First-principles data

M06-SX predicts that V₂Sn₃Se₁₀ (space group P3̄m1, No. 164) has a largest atomic spin magnetic moment of 1.528 μ_B.
PET-OMat-S (machine-learned potential) predicts that In₅BiSe₄ (space group Immm, No. 71) has a Hill-averaged shear modulus GH of 14.10 GPa, a Young's modulus (Voigt–Reuss–Hill average) of 38.08 GPa, a νH of 0.351, a longitudinal acoustic velocity (polycrystalline average) of 3.032 km/s, a transverse acoustic velocity vT in polycrystalline form of 1.454 km/s and a θD from the mean sound velocity of 161.5 K.
hybrid DFT (HSE06) predicts that Pb₃Zn₂S₅ (space group I4/mmm, No. 139) has a formation energy of -0.52 eV/atom.
PET-MAD-S 1.6 (machine-learned potential) predicts that K₂ZrTaN₆ (space group P4/mmm, No. 123) (P4/mmm ordered phase, 33% dissimilar pairs) has a relative energy vs. Fm3̄m ordering of 36.17 meV/atom.
DFT (PBEsol) predicts that LuTaN₂ (space group P6₃/mmc, No. 194) has a formation energy of -1.71 eV/atom.
B3PW91 predicts that ordered Hf₀.₅Zr₀.₅O₃ (space group Pm, No. 6) has a calculated Eg^dir of 5.715 eV and an optical transition energy (median) of 11.51 eV.
EAM (force field) predicts that Ti₅Mg₃ (space group Cmmm, No. 65) has a volume per atom of 19.3 Å3/atom.
HSE12 predicts that C11b Cr2Al (space group I4/mmm) (-2% uniaxial strain along [100]) has a near-Fermi-level density of states (DOS, window half-width ≈ 0.2 eV) of 0.387 states/eV per atom and a mean Fermi speed of 5.659 10⁵ m/s.
TM predicts that cadmium aluminate (space group P4̄2m, No. 111) has a volume per atom of 13.1 Å3/atom.
DFT (r2SCAN) predicts that Ga₂O₆BrCl (space group R3m, No. 160) has a bulk elastic modulus of 18 GPa.
SCC-DFTB+LJ (tight binding) gives C28H16N2 (space group C2/c) a calculated electronic band gap of 1.90 eV.
rVV10 predicts that matlockite-type bismuthyl iodide has a crystallographic density Dx of 7.662 g cm⁻³, an average nearest-neighbour interatomic distance of 2.729 Å, a cell parameter a of 4.055 Å, a c-axis lattice parameter of 9.274 Å and a mean Bi-site bond distance (CN = 4) of 2.379 Å. As measured, it has a density of 7.922 g/cm³ (tetragonal, 298 K) and a = 3.984, c = 9.128 Å (tetragonal).